At the GGA-PBE level, a (010) film of VNi2 (about 7 Å thick) shows an electron work function of 4.5 eV.
According to GGA-PBEsol, the (100) surface of WP2 [C2/m] (14.8 Å film) has an electron work function of 4.7 eV.
According to PBEsol+D3(BJ), the monoclinic Sn2SiGe3 (010) surface [#8] (4.2-Å-thick slab passivated with hydrogen) has an electron affinity χ of 3.2 eV.
At the GGA-PBE level, trigonal Ga2FeF9 [#164] shows a calculated density of 3.542 g/cc, an average nearest-neighbor distance of 1.919 Å, a cell parameter a of 5.450 Å, a unit-cell parameter c of 6.676 Å and a mean Ga–neighbor distance (6 nearest neighbors) of 1.917 Å.
At the PBE+D3(BJ) level, triclinic ordered Hf0.5Zr0.5Br3Cl [#1] (remark: doubtful) shows a CBM effective mass of 3.78 m_0.
At the revPBE level, Va_B (q = 0) in monoclinic ordered Cs0.5Rb0.5BC7 [#8] (36-atom cell, μi = μi(pure element)) (remark: doubtful: it includes the strain energy of another functional's geometry) shows a defect formation enthalpy ΔHf of 6.4 eV.
At the GGA-PBEsol level, Te substituting for Cl (next to 1 Ag and 3 Li) in LiAgCl2 [R3m] (1 in 14) shows a cell parameter a of 4.032 Å, a doped-site bond distance d_avg, averaged over the 4 nearest neighbours of 2.739 Å and a lattice volume change on a per-atom basis of 2.077 %.
At the DFT-LDA level, trigonal lanthanum yttrium oxide [#164] shows a volume of 14 Å^3/atom.
At the GGA-PBEsol level, the wurtzite cuprous chloride (11-20) surface [#186] (5.6 Å thin film) shows a VBM depth below vacuum of 5.5 eV.
At the HSE level, a (10-10)-oriented film of chromium monotelluride (about 10 Å thick, with selenium in place of the outermost tellurium) (remark: doubtful: this k-mesh is coarse for a metal) shows an electron work function of 4.8 eV.
At the optB88-vdW level, Bi_Te (site 4 of 5) in trigonal Pt2HfSeTe5 [#156] (1-in-20 replacement) shows a density of electronic states g(E) within roughly 0.4 eV on either side of the Fermi level of 0.316 states/eV per atom.
At the r²SCAN level, monoclinic Sn3TiMg2O10 [#8] shows a CBM effective mass of 0.56 m_0.
According to GGA-PBE, trigonal IrRu [#164] (remark: doubtful: it includes the strain energy of another functional's geometry) has an enthalpy of formation of 0.0 eV per atom.
According to PBE+D3(BJ), monoclinic AuAsP2Se7 [#5] has a cell parameter a of 8.259 Å, a b-axis lattice constant of 11.65 Å, a unit-cell parameter c of 6.293 Å, a calculated density of 5.089 g/cc, an average nearest-neighbor distance of 2.256 Å and an angle between the a and c axes of the conventional cell of 107.1 °.
At the GGA-PBEsol level, rhombohedral ordered In0.2Ga0.4Al0.4As [#160] shows an enthalpy of formation of -0.3 eV per atom.
According to GGA-PBE, the rhombohedral ordered PbS0.5Se0.5 (11-20) surface [#166] (6.5 Å thin film) has a surface energy per unit area of 0.5 J m⁻².